Computed values

Task: estimate the PBEsol ΔSCF on r2SCAN+rVV10 geometries result for a surface Ga atom (bonded to 4 O; 0.1 Å below the adsorbate-free surface's top heavy atom; one of 2 alike) beside reacted B2H6 (split into B2H5 (on O) and H (on Ga)) on β-Ga2O3 (010) surface without adsorbates (surface coverage 0.73 nm⁻²) (remark: its lab check passed, but had no case like this; the surface is metastable, as it has a lower form; its calibration, in a metal, may not carry over; other products may be lower).
Answer: Ga 2p3/2 core ionization energy (relative to the vacuum level of the surface with no adsorbate, calibrated using one experimental peak) 1123.04 eV

Q: What does r2SCAN with semicore states give for an O atom (bonded to 2 Ga and 1 Zn at 1.83 to 2.04 Å) in amorphous GaZnO_x (Ga/Zn = 5/1) (defect-free, melt-quenched sample 6) (remark: such values missed their lab check; a learned potential made the glass)?
A: The oxygen-17 quadrupolar coupling C_Q is 5.79 MHz.

Q: What does r2SCAN with half a core hole give for an O atom (neighbours Ga at 1.90 Å (which has 4 O), In at 2.08 Å (7 O), In at 2.25 Å (6 O), In at 2.28 Å (6 O)) in amorphous InGaO_x (In/Ga = 1/2) (non-defective cell, melt-quench realization 7, spectrum broadened by 1 eV, photon energies calibrated using the experimental ZnO peak) (remark: not checked against measurements; a learned potential made the glass)?
A: The O K-edge σ_abs at peak 1 of 2 is 1.32 Mb and the σ_peak (O K-edge, 2nd of 2 peaks) is 1.11 Mb.

Q: What does r2SCAN+rVV10 give for Cd on As's site in alpha-As2Te3 (C2/m) (on the 4i site with 6 Te neighbours at a mean 2.87 Å)?
A: The nearest-neighbour Cd–Te distance, charge state -1 is 2.88 Å and the off-centre displacement of the Cd atom at charge -1 is 0.19 Å.

Task: estimate the HSE06-D3//r2SCAN+rVV10 result for MeOH adsorbed on bare amorphous HfO2 (intact molecule, surface coverage 0.84 nm^-2) (remark: not checked against measurements; one small patch, and a learned potential made the glass; at best metastable, as a reacted form is lower in r2SCAN+rVV10).
Answer: E_ads (negative for stable adsorption) -1.77 eV

Q: What does HISS give for O vacancy with added N near the amorphous HfO2/amorphous InGaZn4O7 interface (in the amorphous InGaZn4O7, 2.7 Å away from interface 1) (remark: one site in one model; includes a wider rearrangement of the stack; a lower state of another sort isn't counted; a lower structure may be missing; the passivant doesn't stay bonded at the defect; an unsure charge correction; its depth differs with its charge; not checked against measurements)?
A: The E_b(N) at E_F = E_V of a-InGaZn4O7 (vs. free N atom, E_b > 0 means bound) is 10.48 eV and the binding energy E_b referenced to an isolated N atom, positive for a bound state, for the Fermi level at the middle of the amorphous InGaZn4O7 band gap is 5.38 eV.

Q: What does r2SCAN give for vacancy-mediated migration of Ca in TiN (Fm-3m) (substitutional on the Ti site, paired with V_Ti)?
A: The Bader charge on Ca at the saddle point is 1.33 e, the μ(Ca) at the transition state is 0 Bohr magnetons, the saddle-point relaxation volume is 11.0 Å3 and the shortest Ca–N separation in the transition-state geometry is 2.21 Å.

Q: What does PBEsol (partly with r2SCAN force constants) + T-matrix and Boltzmann transport give for Ni on In's site in zinc-blende InAs (F-43m) (neutral, 3 unpaired electrons, 1e20 defects/cm³) (remark: the same calculation in r2SCAN missed its lab check; leaves out scattering by the defect's spin or reorientation; the change in the bonds probably reaches beyond the atoms calculated; from a small supercell, whose images affect the defect strongly; the host's gap nearly or wholly closes in this functional; sensitive to a small gap between the defect's levels)?
A: The lattice thermal conductivity κ_L at 200 K is 19.7 W/mK, the lattice thermal conductivity κ_L at 400 K is 10.3 W/mK and the lattice thermal conductivity κ_L at 600 K is 6.75 W/mK.